First-principles data

* the gas-phase dissociative ionization e⁻ + ZrFCl2 → ZrFCl⁺ + Cl + 2 e⁻: r2SCAN-D4//ωB97X-D3(BJ) (remark: not checked against measurements) thermochemical threshold energy at 0 K 12.56 eV
* gas-phase dissociative ionization e⁻ + SnMe3(CH2Ph) → SnMe2(CH2Ph)⁺ + CH3 + 2 e⁻: ωB97M-V//ωB97X-D3(BJ) (remark: not checked against measurements) thermochemical threshold energy at 0 K 8.99 eV
* gas-phase dissociative ionization e⁻ + InH3(NHMe2) → InH2(NHMe2)⁺ + H + 2 e⁻: CCSD(T)//ωB97X-D3(BJ) (remark: not checked against measurements) thermochemical threshold energy at 0 K 8.64 eV
* gas-phase ion-pair dissociation e⁻ + GaCl2(PH3) → GaCl(PH3)⁺ + Cl⁻ + e⁻: CCSD(T)//ωB97X-D3(BJ) (remark: not checked against measurements) thermochemical threshold energy at 0 K 7.12 eV
* dissociative ionization of gaseous NiCl(NH2) to NiCl⁺ + NH2 + 2e⁻ by electron impact: r2SCAN-D4//ωB97X-D3(BJ) (remark: not checked against measurements) thermochemical threshold energy at 0 K 12.26 eV
* dissociative attachment of a free electron to SOF2 (gas phase, products SF2⁻ and O): ωB97M-V//ωB97X-D3(BJ) (remark: not checked against measurements) thermochemical threshold energy at 0 K 4.06 eV
* gas-phase dissociative electron attachment e⁻ + guan → (CH3)2NCNCH(CH3)2⁻ + NiPr, parent molecule: the neutral radical of the N,N'-diisopropyl-2-dimethylamidoguanidinato ligand: B2GP-PLYP-D3(BJ)//ωB97X-D3(BJ) (remark: not checked against measurements) thermochemical threshold energy at 0 K 2.26 eV
* gas-phase DEA channel GeF(OH)2 + e⁻ → GeF(OH) + OH⁻: CCSD(T)//ωB97X-D3(BJ) (remark: not checked against measurements) thermochemical threshold energy at 0 K 0.21 eV